Compound, Symmetry, Case, Theory, Remark, Result
monoclinic hafnium dioxide, P21/c, "zirconium substituting for hafnium complexed with aluminum substituting for hafnium, charge 0, spin 1/2, about C1 symmetry, nucleus: O with 1 Al at 1.85 Å and 2 Hf at 2.04 to 2.13 Å, 2.65 Å from the atom with the most spin", r2SCAN on HSE06 geometries, "a lower, rearranged state exists", ¹⁷O quadrupolar coupling constant CQ -0.86 MHz; ∫(ρ↑ − ρ↓) dV over the atom's Voronoi cell 0.055 electrons
monoclinic zirconium oxide, -, "chlorine substituting for oxygen complexed with carbon substituting for oxygen, charge 0, spin 1/2, on the O site with 4 Zr at a mean 2.21 Å and the O site with 3 Zr at a mean 2.09 Å, about C1 symmetry, nucleus: O with 3 Zr at 2.04 to 2.18 Å, 4.27 Å from the atom with the most spin", r2SCAN on HSE06 geometries, "this charge is never the stable one; the sign means little, as η is near 1", ¹⁷O quadrupolar coupling constant CQ 0.37 MHz
alpha-aluminium oxide, -, "zinc substituting for aluminum complexed with yttrium substituting for aluminum, charge 0, spin 1/2, about C1 symmetry, nucleus: O with 3 Al at 1.87 to 1.98 Å, with the most spin", r2SCAN on HSE06 geometries, -, ¹⁷O quadrupolar coupling constant CQ -9.09 MHz; ∫(ρ↑ − ρ↓) dV over the atom's Voronoi cell 0.578 electrons
hafnium zirconate, Pc, "lanthanum substituting for zirconium complexed with gallium substituting for hafnium, polar orthorhombic phase, Hf and Zr in alternate (001) planes, charge -1, spin 1/2, about C1 symmetry, nucleus: O with 1 Ga at 1.93 Å, 1 Zr at 2.10 Å, 1 O at 2.13 Å and 1 La at 2.43 Å, 2.13 Å from the atom with the most spin", PBEsol on HSE06 geometries, "this charge is never the stable one; the sign means little, as η is near 1", ¹⁷O quadrupolar coupling constant CQ -5.04 MHz
zircon-type ZrSiO4, -, "phosphorus substituting for silicon complexed with fluorine substituting for oxygen, charge -1, spin 1/2, about C1 symmetry, nucleus: O with 1 Si at 1.62 Å and 2 Zr at 2.21 to 2.24 Å, 5.65 Å from the atom with the most spin", r2SCAN on HSE06 geometries, "this charge is never the stable one; the sign means little, as η is near 1", ¹⁷O quadrupolar coupling constant CQ -2.67 MHz
B4 zinc(II) oxide, -, "sulfur substituting for oxygen complexed with copper substituting for zinc, charge 0, spin 1/2, about Cs symmetry, nucleus: O with 3 Zn at 1.94 Å and 1 Cu at 2.12 Å, 2.12 Å from the atom with the most spin", HSE06 hybrid DFT, -, ¹⁷O quadrupolar coupling constant CQ 1.88 MHz; asymmetry parameter of the electric-field-gradient (EFG) tensor 0.40; ∫(ρ↑ − ρ↓) dV over the atom's Voronoi cell 0.003 electrons; p-orbital spin population in the atom's PAW sphere 0.004 electrons
hexagonal La2O3, P-3m1, "Fe on La's site, charge +2, spin 7/2, about Cs symmetry, nucleus: O with 1 Fe at 1.91 Å and 3 La at 2.36 to 2.43 Å, 1.91 Å from the atom with the most spin", r2SCAN on HSE06 geometries, -, ¹⁷O quadrupolar coupling constant CQ -1.96 MHz; ∫(ρ↑ − ρ↓) dV over the atom's Voronoi cell 0.213 electrons
alpha-quartz germanium oxide, P3121, "yttrium substituting for germanium complexed with fluorine substituting for oxygen, charge -1, spin 1/2, about C1 symmetry, nucleus: O with 2 Ge at 1.73 to 1.78 Å, 1.78 Å from the atom with the most spin", r2SCAN on HSE06 geometries, this charge is never the stable one, ¹⁷O quadrupolar coupling constant CQ -7.36 MHz; ∫(ρ↑ − ρ↓) dV over the atom's Voronoi cell 0.052 electrons
β-gallia, C2/m, "zinc substituting for gallium complexed with lithium substituting for gallium, charge 0, spin 1/2, on the Ga site with 4 O at a mean 1.84 Å and the Ga site with 4 O at a mean 1.84 Å, about C1 symmetry, nucleus: O with 2 Ga at 1.87 to 1.98 Å and 1 Li at 1.93 Å, with the most spin", r2SCAN on HSE06 geometries, -, ¹⁷O quadrupolar coupling constant CQ -7.44 MHz; ∫(ρ↑ − ρ↓) dV over the atom's Voronoi cell 0.598 electrons
wurtzite aluminium nitride, -, "oxygen substituting for nitrogen complexed with hafnium substituting for aluminum, charge -1, spin 1/2, about Cs symmetry, nucleus: O with 3 Al at 1.78 to 1.94 Å and 1 Hf at 2.08 Å, part of the defect, 2.08 Å from the atom with the most spin", r2SCAN on HSE06 geometries, -, ¹⁷O quadrupolar coupling constant CQ 2.56 MHz; ∫(ρ↑ − ρ↓) dV over the atom's Voronoi cell 0.018 electrons